{"compound": "Mg3Ga5", "space_group": "Cmcm", "method": "DFT-r2SCAN", "elastic constant C44 [GPa]": 31.6, "elastic constant C55 [GPa]": 22.7, "elastic constant C66 [GPa]": 16.7}
{"compound": "BaAu4Zn2", "space_group": "I4/mmm", "method": "DFT-r2SCAN", "unscreened free-carrier plasma energy ħω_p [eV]": 4.70, "smallest principal Drude plasma energy ħω_p [eV]": 4.59, "−ε1/ε2 at 633 nm": 0.14, "solar absorptance αs (opaque) [%]": 36, "VLT (10 nm film) [%]": 20, "spectral width of the hyperbolic regime [eV]": 0.00}
{"compound": "LaMg6Sn6", "space_group": "Immm", "method": "DFT-r2SCAN", "resistivity × MFP, worst axis [×10⁻¹⁶ Ω m²]": 36.2}
{"compound": "Sr4Cu6F19", "space_group": "I23", "method": "r2SCAN+U", "enthalpy of formation [eV atom⁻¹]": -2.8}
{"compound": "NiPtZn6", "space_group": "Fmmm", "method": "DFT-r2SCAN", "enthalpy of formation [eV atom⁻¹]": -0.2}
{"compound": "Mn5Ga6", "space_group": "C2/m", "method": "DFT-r2SCAN", "unscreened plasma frequency [eV]": 3.08, "rms band velocity at the Fermi level [×10⁵ m/s]": 3.39, "figure of merit ρ0λ [×10⁻¹⁶ Ω m²]": 19.1, "minimum unscreened plasma frequency [eV]": 2.74, "Drude plasma energy (maximum over directions) [eV]": 3.55, "ρλ product along the best axis [×10⁻¹⁶ Ω m²]": 15.5}
{"compound": "TlH3As4O12", "space_group": "P1", "method": "DFT-r2SCAN", "average volume per atom [Å³/atom]": 13}
{"compound": "CrPaCl6", "space_group": "C2/m", "method": "DFT-HSE06", "size of the largest magnetic moment inside any chromium atomic sphere [μB]": 3.46, "size of the largest magnetic moment inside any protactinium atomic sphere [μB]": 0.93}